First-principles data

1. Zr8MnRu3O2 (R-3m, #166): r2SCAN meta-GGA site magnetic moment (max.) 3.21 Bohr magnetons, μ_0M 0.00 T, absolute spin polarisation at the Fermi level 0.00 %, energy gain of the FM state over the most stable alternative spin configuration -51 meV per magnetic atom
2. BaCr2Te4 (P-1, #2): r2SCAN meta-GGA formation energy from the elements -0.86 eV/atom